Simulation summary

We ran r2SCAN meta-GGA on the (110) surface of Heusler ScNi2Sn (space group Fm-3m) (slab: large) and found that its adsorption energy of H by r2SCAN is -0.94 eV, its adsorption energy of CO by r2SCAN is -2.14 eV and its adsorption energy of H less that of CO by r2SCAN is 1.20 eV. When InNb3O9 (space group C2/c) is calculated with r2SCAN meta-GGA, the volume is 18.7 Å³ per atom. When the CuInSnS4 (101) surface (space group P4_122) is calculated with r2SCAN+rVV10 (remark: may be polar), the surface energy is 0.69 J/m². When Ag16Hg7Sn8WSe32 (space group P1) is calculated with r2SCAN+rVV10, the formation energy is -0.23 eV per atom.